Simulation summary

## vanadium gallium carbide V<sub>4</sub>Ga<sub>2</sub>C<sub>3</sub> (P6<sub>3</sub>/mmc)
DFT-r2SCAN results
V/N: 11 Å³/atom

## radium gold iodide Ra<sub>2</sub>AuI<sub>3</sub> (P2<sub>1</sub>/m), (0 0 1) facet
r2SCAN+rVV10 results
surface energy: 0.4 J m-2

## KIn4As3Se2 (P-4m2)
r2SCAN+rVV10 results
magnetic moment: 0.0 μ_B/atom

## In4B9N13 (P-3m1)
DFT-r2SCAN results
D<sub>calc</sub>: 3.94 g cm⁻³
E<sub>hull</sub> (compound itself excluded from the hull): 99 meV atom⁻¹
atomization energy per atom: 5.79 eV atom⁻¹

## cadmium niobium oxide Cd<sub>4</sub>Nb<sub>2</sub>O<sub>9</sub> (P-3c1)
DFT-r2SCAN results
V/N: 13 Å³/atom

## lithium lutetium oxide Li<sub>10</sub>Lu<sub>10</sub>O<sub>19</sub> (P2)
DFT-r2SCAN results
magnetic moment: 0.0 μ_B/atom

## ordered Ge<sub>0.125</sub>Si<sub>0.875</sub> (P-43m)
DFT-HSE06 results
V/N: 20 Å³/atom

## W<sub>2</sub>MoSn intermetallic (P4/nmm)
DFT-r2SCAN results
magnetic moment: 0.0 μ_B/atom

## AgAlGeS<sub>4</sub> (Pc)
DFT-HSE06 results
calculated E<sub>g</sub>^dir: 3.47 eV
calculated band-gap energy (incl. SOC): 3.28 eV
D<sub>calc</sub>: 3.49 g cm⁻³
E<sub>hull</sub> (compound itself excluded from the hull): 26 meV atom⁻¹

## CsCu3O2 (P-3m1)
r2SCAN+rVV10 results
D<sub>calc</sub>: 4.88 g cm⁻³
E<sub>hull</sub> (compound itself excluded from the hull): 6 meV atom⁻¹
atomization energy per atom: 3.96 eV atom⁻¹

## ruthenium gallium germanide Ru<sub>2</sub>GaGe (Fm-3m)
DFT-r2SCAN results
magnetic moment: 0.0 μ_B/atom

## Li2Ni5H3 (I4/mmm)
DFT-r2SCAN results
max. atomic moment: 0.77 μ_B
saturation magnetisation μ_0M_s: 0.00 T
magnitude of the spin polarisation P at the Fermi energy: 0.00 %
magnetic energy difference ΔE = E<sub>other</sub> − E<sub>FM</sub> (lowest-energy other order): -5 meV per magnetic atom

## barium iridium oxide Ba<sub>4</sub>IrO<sub>7</sub> (P-1)
DFT-HSE06 results
calculated band gap: 2.2 eV

## ordered CsRbBa<sub>0.5</sub>Sr<sub>0.5</sub>ThO<sub>4</sub> (Pma2), carriers: holes
HSE06 with spin-orbit coupling where it matters, averaged at 300 K, over all directions results
average effective mass of holes with the HSE06 hybrid functional: 4.01 m0

## lutetium zirconium nitride LuZr<sub>3</sub>N<sub>4</sub> (Pm-3m)
DFT-r2SCAN results
D<sub>calc</sub>: 8.54 g cm⁻³
E<sub>hull</sub> (compound itself excluded from the hull): 16 meV atom⁻¹
atomization energy per atom: 7.04 eV atom⁻¹
total DOS at the Fermi energy: 0.27 per eV per atom

## ThSiS4 (I41/acd), (112) surface
DFT-r2SCAN results
surface energy: 0.4 J m-2

## neodymium oxide NdO (Fm-3m)
DFT-r2SCAN results
remark: 4f moments left out
magnetic moment: 0.0 μ_B/atom

## lithium ruthenium oxide LiRuO<sub>3</sub> (C2/m)
DFT-HSE06 results
calculated E<sub>g</sub>^dir: 2.58 eV

## Li18Cd11Sn10S38 (P1)
DFT-r2SCAN results
bulk modulus B: 36 GPa

## manganese boride Mn<sub>3</sub>B<sub>4</sub> (Immm), elements: metals
DFT-r2SCAN results
remark: another defect is cheaper
E<sub>form</sub> of the lowest-energy stoichiometric antisite pair: 5.63 eV

## Ta14HgTe2Se2 (P-4m2)
DFT-r2SCAN results
magnetic moment: 0.0 μ_B/atom

## NiMnFeSb<sub>2</sub>(PO<sub>4</sub>)<sub>6</sub> (P1)
r2SCAN+U results
magnetic moment: 0.0 μ_B/atom

## Sc4Cu3Ag (Im-3m)
DFT-r2SCAN results
heat of formation: -0.2 eV atom⁻¹

## Tl<sub>4</sub>GeS<sub>3</sub> (P2<sub>1</sub>/m)
DFT-HSE06 results
calculated band gap: 0.9 eV